Computed values

r²SCAN+rVV10 run on Pb3ZrO5 (I4mm) finished: magnetization M = 0.00 μ_B/atom